{"formula": "isolated Mg⁰–Pt⁰ atom pair", "case": "lowest electronic state found, relative to the separated-atom limit", "xc": "scalar-relativistic MP2", "remark": "not checked against measurements; lacks spin-orbit coupling, which matters here", "interaction energy (1.6 Å apart) [eV]": 5.471, "interaction energy (1.8 Å apart) [eV]": 0.327, "interaction energy (2 Å apart) [eV]": -1.751}
{"formula": "amorphous In-Zn-O with In:Zn = 5:1", "case": "Zn atom (bonded to 3 O; to 4 O without the defect; 2.44 Å from the defect) at an O vacancy (charge +2; the missing O was bonded to 1 In and 2 Zn; nearest metals In at 2.4 Å, Zn at 2.4 Å, Zn at 2.7 Å, In at 3.6 Å and In at 3.7 Å)", "xc": "HSE06 on r²SCAN geometries", "remark": "such values missed their lab check; a learned potential made the glass", "quadrupole coupling C_Q of ⁶⁷Zn [MHz]": 51.3}
{"formula": "a free-standing (011) film of 8 cation layers cut from polar orthorhombic (Pca21) HfO2", "case": "polar axis c, with 5 H2O taken up on each face per 37 Å² cell", "xc": "r²SCAN on r²SCAN+rVV10 geometries", "remark": "not checked against measurements; includes the effect of the field from its faces' net charge", "excess energy per surface area (mean of both faces, relative to the crystal and free H2O at 0 K) [J/m²]": -0.593, "energy relative to the bulk monoclinic (P21/c) phase and free H2O at 0 K [meV per cation]": -110.1}
{"formula": "the gas-phase dissociative electron attachment e⁻ + Si(nPr)(OMe) → Si(nPr) + OCH3⁻", "xc": "CCSD(T)//ωB97X-D3(BJ)", "remark": "not checked against measurements", "thermochemical threshold energy at 0 K [eV]": 3.19}
{"formula": "Br-covered Mo(110) (0.9 Br atoms per nm² on the terrace)", "case": "etch step *MoBr + *Br → MoBr2(g) (the Mo is an adatom, and takes Br from the terrace), 1.12 nm² surface cell", "xc": "rev-vdW-DF2//r²SCAN+rVV10", "remark": "not checked against measurements; the initial surface has a lower form; the open-shell product is less sure", "reaction energy (to the separated products) [eV]": 6.21}
{"formula": "amorphous Ga-Zn oxide (Ga:Zn = 5:1)", "case": "Ga atom (bonded to 5 O; 3.48 Å from the defect) at an O vacancy (charge +2; the missing O was bonded to 2 Ga and 1 Zn; nearest metals Ga at 2.0 Å, Zn at 2.4 Å, Ga at 2.9 Å, Ga at 3.0 Å and Ga at 3.1 Å)", "xc": "HSE06 on r²SCAN geometries", "remark": "such values missed their lab check; a learned potential made the glass; includes a lasting rearrangement of the glass", "quadrupole coupling C_Q of ⁷¹Ga [MHz]": -8.9}
{"formula": "gas-phase reaction Hf(NEt2)4 + HF → HfF(NEt2)3 + HNEt2", "xc": "PBE0-D3(BJ)", "remark": "not checked against measurements", "reaction enthalpy at 298 K [kJ/mol]": -123.7, "reaction entropy at 298 K and 1 bar [J/(mol K)]": 29}
{"formula": "NaPt3O4", "sg": "Pm-3n", "case": "r2SCAN structure", "xc": "r²SCAN+SOC", "product ρλ of resistivity and mean free path (constant mean free path) [×10⁻¹⁶ Ω m²]": 23.5}
{"formula": "reaction W(CO)3(N2)(g) → W(CO)3(g) + N2(g)", "xc": "ωB97M-V//ωB97X-D3(BJ)", "remark": "not checked against measurements", "bond dissociation energy at 0 K [eV]": 0.95}
{"formula": "pristine TiN(100)", "case": "reaction aniline → C6H6N* + H* (by C-H scission, on the surface's metal atoms), surface cell area 1.16 nm², p = 10 Pa", "xc": "transition-state theory on r²SCAN+rVV10", "remark": "this method missed its lab check on sticking probabilities", "Arrhenius activation energy of the reaction from the adsorbed state (250 °C) [eV]": 1.33, "log10 of the prefactor of the reaction from the adsorbed state in s⁻¹ (250 °C)": 12.7, "log10 of the rate constant of the reaction from the adsorbed state in s⁻¹ (250 °C)": -0.1, "log10 of the reverse rate constant in s⁻¹ (250 °C)": 6.6, "log10 of the reaction probability per collision (250 °C)": -5.8}
{"formula": "(0001) face of beta-Si3N4 carrying 6.0 NH2 sites and 6.0 NH sites per nm²", "case": "band of the bend of CH bonded to two C and Hf (mixed with the C-C stretch of CH bonded to two C and Hf; the highest in wavenumber of 5 such; one mode per cell) at the reacting site after the step N-H* + Hf(MeCp)2Me(OMe) → N-Hf(MeCp)2(OMe)* + CH4, cell area 1.5 nm²", "xc": "rev-vdW-DF2", "remark": "not checked against measurements; the product may have lower forms", "infrared intensity (per cell, field normal to the surface) [km/mol]": 0.6}
{"formula": "a parallel bilayer of BN sliding from Ab Bc to Ab Ca stacking", "case": "at +2% biaxial strain, sites lettered from the bottom, anions in capitals", "xc": "rev-vdW-DF2", "remark": "not checked against measurements", "lattice constant (fixed at the lone layer's with this strain) [Å]": 2.559, "change in the electrostatic potential step (vacuum above minus below) [mV]": -295.0, "switchable 2D polarization (half the magnitude of the change in the vertical dipole per area) [pC/m]": 1.306, "2D elastic constant C11 of one layer [N/m]": 254.3, "2D elastic constant C12 of one layer [N/m]": 42.2}
{"formula": "amorphous multicomponent oxide with In, Ga and Zn cations in a mole ratio of 1:4:1", "case": "O atom (bonded to 1 In and 2 Ga; 2.94 Å from the defect) at an O vacancy (charge 0; the missing O was bonded to 1 In and 2 Ga; nearest metals Ga at 1.3 Å, Ga at 1.6 Å, In at 2.2 Å, In at 3.4 Å and Ga at 3.4 Å)", "xc": "r2SCAN", "remark": "not checked against measurements; a learned potential made the glass; with the core hole its sign may differ", "initial-state O 1s binding-energy shift (relative to its element's mean in the defect-free film) [eV]": -0.12, "initial-state O 1s binding-energy shift (relative to the same atom without the defect) [eV]": -0.35}
{"formula": "CoH(PF3)4 on Al/Co-terminated CoAl(110) in the presence of preadsorbed PF3 (1.9 × 10¹⁴ cm⁻²)", "case": "surface cell area 1.6 nm²", "xc": "optB88-vdW//rev-vdW-DF2", "remark": "the same calculation in rev-vdW-DF2 missed its lab check on clean surfaces", "adsorption energy (negative if bound) [eV]": -0.95, "change in adsorption energy from the clean surface (positive if weaker) [eV]": -0.22}
{"formula": "bare Rh(111)", "case": "surface Rh atom (bonded to 9 Rh, and to 2 C of the adsorbate; 0.1 Å above the adsorbate-free surface's top heavy atom) beside intact adsorbed C2H2, coverage 1.01 per nm²", "xc": "RPBE ΔSCF on r²SCAN+rVV10 geometries", "core-level Rh 3d5/2 binding energy (from the Fermi level, calibrated to one measured line) [eV]": 307.19, "core-level Rh 3d5/2 binding-energy shift (relative to the substrate's own line) [eV]": -0.03}
{"formula": "otherwise H-covered Si(110)", "case": "band of the Si-H stretch of SiH3 bonded to Si (3 modes per cell) at the reacting site after the step SiH4(g) → SiH3* + H* (at two bonded surface atoms (bare Si and bare Si)), 1.3 nm² cell", "xc": "r²SCAN+rVV10", "remark": "not checked against measurements; this method's intensities are noisy on Si and Ge, and weak ones by twofold or more; the product may have lower forms", "infrared intensity (per cell, field normal to the surface) [km/mol]": 28}
{"formula": "wurtzite AlN alloyed with Ga at 33.3% of the cation sites", "case": "zero stress, single Al32Ga16N48 SQS, monodomain state", "xc": "r2SCAN", "remark": "not checked against measurements", "elastic constant C11 [GPa]": 391, "elastic constant C12 [GPa]": 136, "elastic constant C13 [GPa]": 100, "elastic constant C33 [GPa]": 398, "elastic constant C44 [GPa]": 112}
{"formula": "clean W(110)", "case": "reaction Mo(CO)6 → Mo(CO)5* + CO* at a full inhibitor layer of methanethiol (bound by MeSH → CH3S* + ½ H2; 8.1 per nm²), 1.48 nm² supercell", "xc": "optB88-vdW//r²SCAN+rVV10", "remark": "not checked against measurements; a higher saddle may lie on the way; other bonds change too; the inhibitors move aside, over an unknown barrier; the top may be a constrained point on the way into the layer", "transition-state energy (relative to the separated reactants) [eV]": 2.74, "shift of the transition-state energy by the inhibitor (inhibited less uninhibited surface, each at its best site) [eV]": 7.24}
{"formula": "the reaction CHCHC* → CHC* + CH* on Si-terminated Mo3Si(110)", "xc": "harmonic transition-state theory on optB88-vdW//rev-vdW-DF2", "remark": "the same calculation in rev-vdW-DF2 missed its lab check on barriers", "log10 of the forward rate constant in s⁻¹ (200 °C)": -3.8, "log10 of the forward rate constant in s⁻¹ (300 °C)": -0.7, "log10 of the forward rate constant in s⁻¹ (400 °C)": 1.4, "log10 of the backward rate constant in s⁻¹ (300 °C, per site at unit coverages)": 6.6}
{"formula": "dissociative electron attachment to gas-phase MoO(OH)2 producing MoO(OH)⁻ and OH", "xc": "ωB97M-V//ωB97X-D3(BJ)", "remark": "not checked against measurements; a ground state's spin is unsure", "thermochemical threshold energy at 0 K [eV]": 3.33}
{"formula": "180° DW on (10-10) in wurtzite-type InN", "case": "(10-10) inversion domain boundary, IDB* structure, εxx = εyy = +4% with z ∥ c", "xc": "HSE06 on r²SCAN+rVV10 geometries", "remark": "not checked against measurements; small changes of the gap are unreliable", "computed band gap (of a single domain, on the supercell's k-mesh) [eV]": 0.5, "computed band gap (with the walls, on the supercell's k-mesh) [eV]": 0.5, "valence band edge relative to a single domain's [eV]": 0.00, "conduction band edge relative to a single domain's [eV]": 0.00}
{"formula": "wurtzite GaN with Yb on 25% of the cation sites", "case": "stress-free, one quasi-random Ga36Yb12N48 cell", "xc": "r²SCAN+rVV10", "mean Born effective charge of Ga (perpendicular to c) [e]": 2.69, "mean Born effective charge of Ga (along c) [e]": 2.78, "mean Born effective charge of Yb (perpendicular to c) [e]": 2.92, "mean Born effective charge of Yb (along c) [e]": 3.28, "mean Born effective charge of N (perpendicular to c) [e]": -2.75, "mean Born effective charge of N (along c) [e]": -2.90}
{"formula": "perovskite-type SrTiO3 in which barium replaces 1 of the strontium atoms in 4 formula units", "case": "(001) film at +2% biaxial strain, space group Pmm2, pseudocubic axes a ≤ b", "xc": "r²SCAN+rVV10", "remark": "not checked against measurements; functionals give different space groups; for one orientation of the dopants", "lattice constant a [Å]": 4.003, "lattice constant b [Å]": 4.003, "lattice constant c [Å]": 3.868, "volume per formula unit [Å³]": 61.96, "mean bond angle at the anions that join octahedra [degrees]": 172.1}
{"formula": "amorphous In-Ga-O with In:Ga = 1:5", "case": "In atom (neighbours O at 2.08, 2.08, 2.09, 2.17 and 2.19 Å; nearest metal Ga at 3.23 Å; 5.86 Å from the defect) at an O vacancy holding one H (charge 0; as H on metal; the missing O was bonded to 1 In and 2 Ga; nearest metals Ga at 1.8 Å, In at 2.1 Å, Ga at 2.7 Å, Ga at 3.5 Å and Ga at 3.6 Å)", "xc": "LAK on r²SCAN geometries", "remark": "a learned potential made the glass; it may ionize in a larger cell; this form is never the stable one in HSE06", "net s spin on the atom (in its PAW sphere) [electrons]": 0.006, "net p spin on the atom (in its PAW sphere) [electrons]": 0.001, "net d spin on the atom (in its PAW sphere) [electrons]": 0.000}
{"formula": "clean InP(001)-(2×4) in the mixed-dimer model", "case": "neutral N atom on P's site, 2.77 nm² surface cell", "xc": "HSE06-D3(BJ)//r²SCAN+rVV10", "remark": "r2SCAN+rVV10 missed its lab check", "segregation energy from the seventh atomic layer to the third atomic layer (negative if favourable) [eV]": -0.27, "segregation energy from the seventh atomic layer to the fifth atomic layer (negative if favourable) [eV]": -0.18}
{"formula": "gaseous MoSF4", "case": "name: tetrafluorosulfidomolybdenum", "xc": "ωB97M-V//ωB97X-D3(BJ)", "remark": "not checked against measurements", "vertical ionization energy [eV]": 11.94, "vertical electron affinity [eV]": 2.83, "adiabatic electron affinity [eV]": 3.34, "anion vertical detachment energy [eV]": 3.73}
{"formula": "clean NiSi(010) (Pnma setting, b the shortest axis)", "case": "surface Si atom (bonded to H, 4 Ni and Si; 0.1 Å above the adsorbate-free surface's top heavy atom; one of 2 alike) beside reacted H2Se (split into Se (on Ni and Si) and 2 × H (on Si)), 0.89 nm⁻² coverage", "xc": "PBEsol ΔSCF on r²SCAN+rVV10 geometries", "remark": "its lab check passed, but had no case like this; the thin slab distorts; the surface is metastable, as it has a lower form; other products may be lower", "core-level Si 2p3/2 binding energy (from the Fermi level, calibrated to one measured line) [eV]": 99.31, "core-level Si 2p3/2 binding-energy shift (relative to the substrate's own line) [eV]": -0.46}
{"formula": "gaseous BH2Br", "xc": "PBE0-D3(BJ)", "dipole moment [D]": 0.52, "HOMO energy [eV]": -8.20, "computed HOMO-LUMO gap [eV]": 6.20, "zero-point energy [kJ/mol]": 54.0, "standard entropy at 298 K [J/(mol K)]": 246}
{"formula": "Mn in place of Hf at the 180° domain wall on (010) in polar orthorhombic (Pca21) Hf0.5Zr0.5O2", "case": "with the tetragonal pattern reversed and the polar layers in register, which is locally Pbca, cations ordered in planes that alternate along c, charge 0, defect at (0, 0, 0) of the non-polar parent's cell, one defect per 53 Å² of wall, wall moving with oxygen crossing the cation plane", "xc": "r²SCAN on r²SCAN+rVV10 geometries", "remark": "not checked against measurements", "barrier for the wall to step through the defect (easier direction) [eV]": 0.800, "barrier for the wall to step through the defect (harder direction) [eV]": 1.081, "highest overall climb for the wall to pass the defect (easier direction) [eV]": 1.108, "highest overall climb for the wall to pass the defect (harder direction) [eV]": 1.109, "barrier for the same area of wall without the defect [eV]": 0.774}
{"formula": "bare Cu(111)", "case": "reaction C2H5O* → C2H4O + H* at a full inhibitor layer of ethanol (bound by EtOH → C2H5O* + ½ H2; 4.7 per nm²), 1.48 nm² cell", "xc": "transition-state theory on r²SCAN+rVV10", "remark": "this method missed its lab check on layers' densities and losses", "Arrhenius activation energy of the forward reaction (250 °C) [eV]": 0.93, "log10 of the prefactor of the forward reaction in s⁻¹ (250 °C)": 13.8, "log10 of the rate constant of the forward reaction in s⁻¹ (250 °C)": 4.9, "log10 of the reverse rate constant in s⁻¹ (250 °C)": 8.8, "Arrhenius activation energy of desorption of the gaseous product (250 °C) [eV]": 0.34, "log10 of the prefactor of desorption of the gaseous product in s⁻¹ (250 °C)": 15.7}
{"formula": "bare Ge(001)-2×1 surface", "case": "reaction GeH2(g) → GeH2* (addition to dangling bonds; the Ge atom bridges the two sites) at the two atoms of one dimer (bare Ge and bare Ge), 2.56 nm² surface cell", "xc": "r²SCAN+rVV10", "remark": "this method missed its lab check on barriers; no saddle was found", "activation barrier (from the start of the path) [eV]": 0.00}
{"formula": "InGaZnO4 (amorphous, quench rate = 270 K/ps)", "case": "Ga atom (neighbours O at 1.81, 1.87, 1.89 and 1.90 Å; nearest metal Ga at 2.97 Å; 2.11 Å from the defect) at an O vacancy (charge +2; the missing O was bonded to 2 In and 1 Ga; nearest metals Ga at 2.1 Å, In at 2.4 Å, In at 2.8 Å, Ga at 3.5 Å and In at 3.8 Å)", "xc": "HSE06 ΔSCF on r²SCAN geometries", "remark": "not checked against measurements; a learned potential made the glass; includes a lasting rearrangement of the glass; without the cell's charged background, about 0.2 eV higher per unit of positive charge", "core-level Ga 2p binding-energy shift (relative to its element's mean in the defect-free film) [eV]": 0.68}